First-principles data

Task: estimate the GGA-PBEsol result for Zn substituting for Li (3-fold site) in Li2TiTeO6 [R3] (1 in 8).
Answer: energy of substitution 2.0 eV

Task: estimate the HSE result for O substituting for As (site 2 of 3) in In6PAs5 [R3] (1 in 20) (remark: doubtful: it includes the strain energy of another functional's geometry).
Answer: energy of substitution -0.1 eV

Task: estimate the GGA-PBEsol result for Re substituting for Si in β-MoSi2 [P6222] (1 in 18).
Answer: energy of substitution 3.3 eV

Task: estimate the r2SCAN+D3(BJ)-ATM+SOC result for As substituting for P in PdP3 [#204] (substitution level 1/24) (remark: doubtful: it includes the strain energy of another functional's geometry).
Answer: energy of substitution 0.3 eV

Q: What does HSE give for Mg substituting for In in InGa2As3 [#20] (substitution level 1/4) (remark: doubtful: it includes the strain energy of another functional's geometry)?
A: The energy of substitution is 0.4 eV.

Task: estimate the HSE result for Rh substituting for Ta in wolframite-type GaTaO4 [P2/c] (1 in 4).
Answer: energy of substitution 9.5 eV

Q: What does MACE-MPA-0 (machine-learned potential) give for Pt substituting for Ru in RuB2 [#59] (substitution level 1/8)?
A: The energy of substitution is 1.2 eV.

Task: estimate the r²SCAN result for Sb substituting for Pb (next to 3 S and 3 Se) in Pb5S2Se2Te [#8] (substitution level 1/15).
Answer: energy of substitution 1.8 eV

Q: What does TM give for Mn substituting for Ru in RuAgO4 [#15] (substitution level 1/4) (remark: doubtful: it includes the strain energy of another functional's geometry)?
A: The energy of substitution is -2.1 eV.

Q: What does rev-vdW-DF2 give for Pd substituting for Ti in LiNbO3-type ZnTiO3 (substitution level 1/8) (remark: doubtful: it includes the strain energy of another functional's geometry)?
A: The energy of substitution is 8.5 eV.

Q: What does r²SCAN give for Sn substituting for Cu in CuAlTe2 [I-42d] (1 in 10) (remark: doubtful)?
A: The energy of substitution is 2.7 eV.

Task: estimate the r2SCAN+SOC result for Li substituting for Pd (site 3 of 4) in TiPd9Al2 [#123] (substitution level 1/36) (remark: doubtful: it includes the strain energy of another functional's geometry).
Answer: energy of substitution -0.5 eV

Task: estimate the GGA-PBEsol result for Li substituting for Ni (next to 12 Ni) in Ni3Fe [#123] (substitution level 1/24).
Answer: energy of substitution 0.0 eV

Q: What does r²SCAN give for Cu substituting for Ir in ZrIrRhIn [#119] (substitution level 1/8)?
A: The energy of substitution is 1.5 eV.

Task: estimate the HSE result for Ge substituting for Ga (site 1 of 3) in In3Ga3As2Sb4 [Pmm2] (1 in 6) (remark: doubtful).
Answer: energy of substitution 1.2 eV

Q: What does LDA give for Ge substituting for Te in chalcopyrite CuGaTe2 (substitution level 1/16) (remark: doubtful: it includes the strain energy of another functional's geometry)?
A: The energy of substitution is 1.4 eV.